{"compound": "orthorhombic ScInTe₂H₂", "space_group": "#25", "method": "LDA", "formation energy [eV/atom]": -0.47}